Computed values

With PET-OMat-S (machine-learned potential), we obtain for trigonal C2SiTaV2 in P3m1, trigonal an atomic volume of 11 Å^3/atom. Calculations on rhombohedral Co8Nb2TaTi in R3m, rhombohedral (+3% equibiaxial strain in (0001)) with MACE-MPA-0 (machine-learned potential) yield an atomic volume of 13 Å^3/atom.